DFT results

When an ordered monolayer of the phosphonic acid C18H39O3P (R-PO(OH)2 → RPO3* + H2, R = octadecyl) on bare Ta(110) substrate (packing density 5.21 molecules/nm², 2 per supercell) is calculated with optB88-vdW on rev-vdW-DF2 geometries (remark: this kind of calculation missed its lab check; such changes were mostly too negative; noisy by about 0.05 eV), the work function shift relative to the uncoated surface is -2.87 eV.